DFT results

orthorhombic Na₉Sn₄ (space group Cmcm), (001) in-plane biaxial strain of +3% by DFT (r2SCAN) -> D(E) averaged from about 0.4 eV below to about 0.4 eV above E_F 0.293 states/eV per atom, E(ε) − E(0) 8.617 meV atom⁻¹, average in-plane stress (tensile positive) 1.539 GPa
trigonal Co₅Ge₃Ni₃Si (space group P3m1), pressurized to 12 GPa by DFT (r2SCAN) -> D(E) averaged from about 0.4 eV below to about 0.4 eV above E_F 0.634 states/eV per atom, electron spin polarization in an energy window around E_F -24.30 %, max. atomic spin moment m_s 1.041 Bohr magnetons
rhombohedral Sb (space group R3̄m) by revPBE (remark: doubtful) -> D(E) averaged from about 0.4 eV below to about 0.4 eV above E_F 0.168 states/eV per atom
trigonal C₃Ge₃PbSi₅ (space group P3m1) by SCAN (remark: doubtful) -> D(E) averaged from about 0.4 eV below to about 0.4 eV above E_F 0.253 states/eV per atom
trigonal AgBrHgI (space group P3m1), at the lattice parameters of AuAgBrI by PBE+D3(BJ) (remark: doubtful) -> D(E) averaged from about 0.4 eV below to about 0.4 eV above E_F 0.493 states/eV per atom
trigonal ReSSe (space group P3m1) by PBE+D3(BJ) -> D(E) averaged from about 0.4 eV below to about 0.4 eV above E_F 0.723 states/eV per atom
trigonal Cu₂SSe (space group P3m1) by PBEsol+SOC -> D(E) averaged from about 0.4 eV below to about 0.4 eV above E_F 0.351 states/eV per atom
tetragonal O₄TiV (space group I4₁md), (001) in-plane biaxial strain of +2.25% by DFT-PBEsol -> D(E) averaged from about 0.4 eV below to about 0.4 eV above E_F 0.362 states/eV per atom, electron spin polarization in an energy window around E_F 78.71 %, max. atomic spin moment m_s 0.927 Bohr magnetons, average in-plane stress (tensile positive) 8.118 GPa
monoclinic C₅Ge₃Sn₈ (space group Pm), pressurized to 10 GPa by DFT-PBEsol -> D(E) averaged from about 0.4 eV below to about 0.4 eV above E_F 0.313 states/eV per atom
orthorhombic RuSiTa (space group Ima2), under biaxial strain of +2% in the (001) plane, other dimensions fixed by DFT-PBEsol -> D(E) averaged from about 0.4 eV below to about 0.4 eV above E_F 0.708 states/eV per atom, E(ε) − E(0) 18.96 meV atom⁻¹, average in-plane stress (tensile positive) 10.34 GPa
HfNbTi2O8 (space group Pm) by DFT-PBEsol (remark: doubtful) -> D(E) averaged from about 0.4 eV below to about 0.4 eV above E_F 0.340 states/eV per atom, electron spin polarization in an energy window around E_F 33.11 %
monoclinic Cu₅In₃O₄ (space group Cm), under biaxial strain of -3% in the (010) plane, other dimensions fixed by DFT-PBEsol (remark: doubtful: the average over energy may be far from the value at the Fermi level itself, and can even change the other way) -> D(E) averaged from about 0.4 eV below to about 0.4 eV above E_F 0.184 states/eV per atom
monoclinic Nb₂O₈TiW (space group Pm) by LDA+U -> D(E) averaged from about 0.4 eV below to about 0.4 eV above E_F 0.464 states/eV per atom
monoclinic Nb₂O₈VW (space group C2/m), (100) in-plane biaxial strain of +0.8% by revPBE (remark: not the ground state) -> D(E) averaged from about 0.4 eV below to about 0.4 eV above E_F 0.548 states/eV per atom, electron spin polarization in an energy window around E_F 11.89 %, max. atomic spin moment m_s 1.911 Bohr magnetons
hexagonal Co₂Rh (space group P6̄m2) by DFT (LDA) -> D(E) averaged from about 0.4 eV below to about 0.4 eV above E_F 1.162 states/eV per atom, electron spin polarization in an energy window around E_F -25.25 %, max. atomic spin moment m_s 1.930 Bohr magnetons
trigonal BrNTa (space group P3m1) by DFT-PBEsol -> D(E) averaged from about 0.4 eV below to about 0.4 eV above E_F 0.422 states/eV per atom